Computed values

Compound, Symmetry, Case, Theory, Remark, Result
gas-phase dissociative ionization e⁻ + AlCl2(NMe2) → AlCl2 + NMe2⁺ (rearranged) + 2 e⁻, -, -, B2GP-PLYP-D3(BJ)//ωB97X-D3(BJ), not checked against measurements, thermodynamic energy threshold E_thr at 0 K 9.74 eV
W2N, I41/amd, "free-standing 0.79 nm thick (001) film, 12 atomic layers, both faces W-terminated and cut 0.14 Å above the next N layer, 300 K, current along the more conductive in-plane <100> axis", PBEsol on rescaled r²SCAN geometries, not checked against measurements, "G_ball/W 7.95 G₀/nm; area-normalized ballistic conductance 0.788 ×10¹⁵ S/m²; ballistic conductance per unit area relative to bulk 0.859; conductivity ratio σ/σ_bulk assuming equal, constant relaxation times 0.916"
hafnon (hafnium orthosilicate), -, "defect pair of a Si-on-Hf antisite and a Si-on-Hf antisite, ground-state configuration in each charge state", DD-r²SCAN, not checked against measurements, "lowest principal value of the elastic dipole tensor for q = -2, E_F = E_VBM (positive = expansive) 13.5 eV; elastic dipole tensor, middle principal component, q = -2, E_F at VBM, positive if the defect expands the lattice 15.1 eV; largest principal value of the elastic dipole tensor in charge state -2 with the Fermi level at the VBM (positive for lattice expansion) 25.6 eV"
gaseous TiC10H27N3Si in the saturated vapor over solid Ti2(C6H15NSi)2(NMe2)4 (C6H15NSi has SMILES CC[Si]([N-2])(CC)CC), -, "P21/c phase, molecular solid, 2 formula units in each primitive cell", PBE0-D4//rev-vdW-DF2, "the same calculation in rev-vdW-DF2 missed its lab check on differences between like compounds; melting and decomposition are ignored; this method overstates metal-organics' vapor pressures, on average over tenfold", mole fraction at the temperature giving a vapor pressure of 1 Torr 8.5e-19
interstitial H near the nitrided SiO2/4H-SiC(11-20) interface, -, "on the a-SiO2 side, 1.4 Å from interface 1, bonds: 1 N at charge +1, 1 Si at charge -1", HISS, one site in one model; shallow levels aren't counted; its depth differs with its charge, lowest-formation-energy charge state with the Fermi level at the valence band edge of 4H-SiC 1 e; lowest-formation-energy charge state at the 4H-SiC conduction band minimum -1 e
aluminum arsenide (AlAs), -, "defect pair of a Si substitutional on Al and an As vacancy defect, ground-state configuration in each charge state", r2SCAN, the pair may not be bound; not checked against measurements, charge-state transition level (2+/0) referenced to the VBM 0.70 eV; pressure derivative of the (+2/0) level position above the valence-band maximum -68 meV/GPa; pressure coefficient of the depth of the (+2/0) charge transition level below the conduction band edge 49 meV/GPa
InGaZnO4, P2/m, "Hf on In's site next to Zn on Ga's site, Ga and Zn ordered in rows, charge +1, spin 1/2, on the In site with 6 O at a mean 2.19 Å, about Cs symmetry, nucleus: Hf with 7 O at 2.08 to 2.33 Å, part of the defect, 6.18 Å from the atom with the most spin", HSE06, the isotropic part lacks core polarization, ¹⁷⁷Hf isotropic hyperfine parameter a_iso -0.16 MHz; axial part (A∥ − A_iso)/2 of the ¹⁷⁷Hf hyperfine tensor 0.02 MHz
C_O + H near the interface of amorphous SiO2 on amorphous InGaZnO4, -, 1.7 angstroms inside the InGaZnO4 (amorphous) from interface 1, TASK, one site in one model; a metastable level in HSE06; the passivant doesn't stay bonded at the defect; includes a wider rearrangement of the stack; an unsure charge correction; the same calculation in HSE06 missed its lab check, defect level (+4/+3) above E_V of a-InGaZnO4 0.93 eV
quartz (silicon dioxide), P3221, "defect pair of a N substitutional on O and Li at an interstitial site, charge -1, spin 1/2, about C1 symmetry, nucleus: O with 2 Si at 1.62 to 1.71 Å, 1.71 Å from the atom with the most spin", r²SCAN on HSE06 geometries, this charge is never the stable one, electric quadrupole interaction constant eQV_zz/h of O-17 -3.57 MHz; Voronoi spin population of the atom 0.149 electrons
amorphous ternary oxide containing indium and gallium in a mole ratio of 1 to 5, -, "Ga atom (neighbours O at 1.85, 1.89 and 1.93 Å; H at 1.55 Å; nearest metal Ga at 3.06 Å; 1.55 Å from the defect) at interstitial H (charge -1; as H on metal; nearest metals Ga at 1.6 Å, Ga at 2.9 Å, In at 3.4 Å, In at 3.4 Å and Ga at 3.5 Å)", HSE06 on r²SCAN geometries, "such values missed their lab check; a learned potential made the glass; usually not the lowest form at this charge; the sign means little, as η is near 1", ⁷¹Ga quadrupole coupling constant (C_Q) -21.8 MHz; asymmetry η_Q of the quadrupole coupling tensor 0.97
the reaction CH4* → CH3* + H* on Ir(211) precovered with 8.2 CH3 per nm², -, 1.09 nm² cell, optB88-vdW//rev-vdW-DF2, not checked against measurements, ΔE_rxn (species adsorbed separately) 0.86 eV
non-crystalline WO3, -, one Ar atom, rev-vdW-DF2 on r²SCAN+rVV10 geometries, "not checked against measurements; a learned potential made the glass; its cells are open ones, with large voids; in some cells counted from a lower form of the glass", "energy of solution at the energetically preferred site (w.r.t. the free gas, negative means bound, median of 3 model cells) -0.22 eV"
"bare NiSi(010), in the setting Pnma, whose b is the shortest axis", -, "C atom (bonded to 3 H and N; one of 4 alike) of intact adsorbed Hf(NEtMe)4, coverage 0.44 per nm²", r²SCAN ΔSCF on r²SCAN+rVV10 geometries, "not checked against measurements; the thin slab distorts; the surface is metastable, as it has a lower form", "initial-state part of the C 1s shift (relative to C bonded to 3 H and N in gaseous Hf(NEtMe)4, a mean over 4 such atoms, after adding the adsorbate-free surface's work function) 1.72 eV"
HF2⁻ attack on a Si(GeH3)3-OH cluster representing SiGe with Si–O bond rupture in aqueous medium, -, "3 additional explicit water molecules, 1 M etchant, associative mechanism", ωB97M-V/SMD//B3LYP-D4, "this method missed its lab check; in ωB97M-V/SMD it lies below a neighboring minimum, so is no barrier from that side", "Gibbs free energy ΔG at 25 °C of the second transition state, in which the Si–O bond breaks and H is transferred, referenced to infinitely separated reactants 34.2 kJ/mol"
amorphous indium gallium oxide (1:1 In:Ga) with one O replaced by Cl, -, "O site originally coordinated by three Ga atoms at 1.85, 1.88 and 2.04 Å", HSE06 (relaxed in HSE06), a learned potential made the glass; not checked against measurements; one site in one model, "Fermi level, counted upwards from the conduction band minimum, at which the ion takes two electrons and parts into a neutral O vacancy and a distant ion (charge +1) 0.59 eV"
amorphous ternary oxide containing indium and gallium in a mole ratio of 3 to 1, -, "O atom (bonded to 2 In and 1 Ga; 2.86 Å from the defect) at an O vacancy (charge +2; the missing O was bonded to 3 In; nearest metals In at 2.5 Å, In at 2.6 Å, In at 2.9 Å, Ga at 3.1 Å and In at 3.2 Å)", r2SCAN, such values missed their lab check; a learned potential made the glass; includes a lasting rearrangement of the glass, oxygen-17 quadrupolar coupling C_Q 6.33 MHz; asymmetry η_Q of the quadrupole coupling tensor 0.79
HfAl3, I4/mmm, "freestanding 1.88-nm-thick (101)-oriented thin film, Al3Ti-type (D022), 21 atomic planes, Al termination on both sides, truncated 0.90 Å above the next Al layer, 300 K, transport direction [010], resolved by projection onto atomic spheres", r2SCAN, partly reconstructed from the ideal cut, proportion of the total ballistic conductance G_bal in atomic plane 7 from the top (a plane of hafnium) 14.1 %; proportion of the total ballistic conductance G_bal in atomic plane 8 from the top (a plane of aluminum) 1.6 %; proportion of the total ballistic conductance G_bal in atomic plane 9 from the top (a plane of aluminum) 1.6 %; proportion of the total ballistic conductance G_bal in atomic plane 10 from the top (a plane of aluminum) 1.4 %; proportion of the total ballistic conductance G_bal in atomic plane 11 from the top (a plane of hafnium) 15.0 %
Al on Ga's site with added H near the interface of amorphous Al2O3 on β-Ga2O3(-201), -, "β-Ga2O3, 0.5 Å from interface 1", HSE06, one site in one model; shallow levels aren't counted, stable charge across the gap of β-Ga2O3 1 e
Y on Ru's site in amorphous Ru70Ta30, -, mean over sites, r2SCAN, not checked against measurements; a learned potential made the glass; only 1 site gave a value; sites were chosen for an easy hop of the host's atom, jump barrier into an adjacent ruthenium vacancy 0.48 eV
amorphous ternary oxide containing indium and gallium in a mole ratio of 2 to 1, -, "In atom (with a share of the trapped electrons; neighbours O at 2.15, 2.22, 2.23 and 2.55 Å; nearest metal In at 3.05 Å; 1.82 Å from the defect) at an O vacancy with one H 4.3 Å away (charge -1; as H on metal; the missing O was bonded to 2 In and 1 Ga; the metals nearest to the vacant site are In at 1.8 Å, In at 2.0 Å, In at 2.2 Å, In at 2.3 Å and In at 3.8 Å)", r2SCAN, "a learned potential made the glass; it may ionize in a larger cell; metals trap two of the electrons, and in HSE06 such forms are almost never as stable as charge +1", increase in s-electron count within the atomic sphere relative to the same atom without the defect 0.16
a-InGaZnO (In:Ga:Zn = 4:1:1), -, "In atom (with a share of the trapped electrons; neighbours O at 2.12 and 2.16 Å; H at 1.82 Å; nearest metal In at 2.86 Å; 1.44 Å from the defect) at an O vacancy holding one H (charge -1; as H on metal; the missing O was bonded to 3 In; nearest metals In at 1.4 Å, In at 2.2 Å, In at 2.6 Å, In at 3.6 Å and Ga at 3.8 Å)", HSE06 on r²SCAN geometries, "such values missed their lab check, which had only other elements; a learned potential made the glass; metals trap two of the electrons, and in HSE06 such forms are almost never as stable as charge +1; includes a lasting rearrangement of the glass", ¹¹⁵In C_Q -323 MHz; asymmetry η_Q of the quadrupole coupling tensor 0.65
amorphous In-Ga oxide (In:Ga = 1:2), -, "Ga atom (bonded to 5 O at 1.88 to 2.03 Å), defect-free, quenched sample 5", LAK on r²SCAN geometries, such values missed their lab check; a learned potential made the glass, ⁷¹Ga quadrupole coupling constant (C_Q) -14.4 MHz
monoclinic HfO2, P21/c, "Ti on Hf's site next to a vacancy of O, on the O site with 4 Hf neighbours at a mean 2.20 Å, net spin 1 μB at charge -1 and 2 μB at charge -2", DD-r²SCAN, -, "offset ΔQ of the potential energy curve minima for charge states -1 and -2 1.65 amu^½ Å; largest atom displacement on changing charge state, -1/-2 0.15 angstrom"
Si–C bond cleavage in the SiC or SiCO cluster model SiF3-CH2Si(OH)3 by F⁻ in aqueous solution, -, "3 additional explicit water molecules, 1 M etchant, associative mechanism", ωB97M-V/SMD//B3LYP-D4, this method missed its lab check, relative electronic energy of the product complex (separated reactants set to zero) -197.9 kJ/mol